{"compound": "AuPd2", "space_group": "Immm, orthorhombic", "method": "DFT (LDA)", "volume [Å³/atom]": 15}
{"compound": "Al2BAs3", "space_group": "P3m1, trigonal", "system": "-0.5% uniaxial deformation along [0001]", "method": "N12", "volume [Å³/atom]": 19}